Simulation summary

| Formula | Space group | System | Theory | Lattice thermal conductivity along the most conductive direction at 300 K (BTE, r2SCAN) [W/m-K] | Tr(κL)/3 of the isotopically pure material at 300 K (BTE, r2SCAN functional) [W/m-K] | r2SCAN BTE 4ph share of heat-carrying phonon scattering at T = 300 K [%] | Phonon mean free path at 50% cumulative lattice thermal conductivity at 300 K (BTE, r2SCAN) [nm] | Lattice thermal conductivity along the a axis at 300 K from the Boltzmann transport equation with r2SCAN [W/m-K] | r2SCAN lattice thermal conductivity κL in the b direction at 300 K from the phonon Boltzmann equation [W/m-K] |
|---|---|---|---|---|---|---|---|---|---|
| GaScO3 | C2/m, no. 12 | temperature: 300 | r2SCAN | 32.49 | 22.30 | 3.6 | 66.3 | 15.76 | 32.49 |